Computed values

r²SCAN+rVV10 run on PbV2Cl6 (R3) finished: max. atomic moment = 2.45 Bohr magnetons, magnetization = 0.00 T, min(E_non-FM) − E_FM = -12 meV per magnetic atom
HSE06, on the structure from r²SCAN, of the electrons alone, at long wavelengths run on Na13Mg4(CO3)8Cl5 (F23) finished: n_HSE06 = 1.532, optical birefringence from the HSE06 hybrid functional = 0.000